With DD-RSH-CAM, we obtain for Si on O's site in α-Ga2O3 (space group R-3c) (remark: this charge state isn't settled) a distance from the Si atom to its nearest neighbour, O (charge +6) of 1.77 Å, a displacement of the Si atom from the lattice site (charge +6) of 2.05 Å, a distance from the Si atom to its nearest neighbour, O (charge +4) of 1.74 Å, a displacement of the Si atom from the lattice site (charge +4) of 2.16 Å, a distance from the Si atom to its nearest neighbour, O (charge +2) of 1.68 Å and a displacement of the Si atom from the lattice site (charge +2) of 1.25 Å.
Calculations on a Si dopant on an O site in hexagonal GeO₂ with DD-RSH-CAM (remark: this charge state isn't settled) yield a distance from the Si atom to its nearest neighbour, O (charge +1) of 1.57 Å, a displacement of the Si atom from the lattice site (charge +1) of 2.40 Å, a distance from the Si atom to its nearest neighbour, O (charge 0) of 1.59 Å, a displacement of the Si atom from the lattice site (charge 0) of 2.29 Å, a distance from the Si atom to its nearest neighbour, Ge (charge -2) of 2.26 Å and a displacement of the Si atom from the lattice site (charge -2) of 1.15 Å.
With DFT-r2SCAN, we obtain for a Si dopant on an O site in ZrO₂ (space group Pca2₁, No. 29) (4a site, nearest neighbours 3 Zr + 1 O, d_avg = 2.23 Å) a distance from the Si atom to its nearest neighbour, O (charge 0) of 1.78 Å, a displacement of the Si atom from the lattice site (charge 0) of 0.91 Å, a distance from the Si atom to its nearest neighbour, Zr (charge -2) of 2.42 Å and a displacement of the Si atom from the lattice site (charge -2) of 0.80 Å.
Calculations on Si on O's site in monoclinic HfO2 (space group P21/c) (on the 4e site with 3 Hf + 1 O neighbours at a mean 2.19 Å) with DD-RSH-CAM yield a distance from the Si atom to its nearest neighbour, O (charge +6) of 1.64 Å, a displacement of the Si atom from the lattice site (charge +6) of 1.86 Å, a distance from the Si atom to its nearest neighbour, O (charge +4) of 1.65 Å, a displacement of the Si atom from the lattice site (charge +4) of 1.36 Å, a distance from the Si atom to its nearest neighbour, O (charge +2) of 1.70 Å and a displacement of the Si atom from the lattice site (charge +2) of 1.38 Å.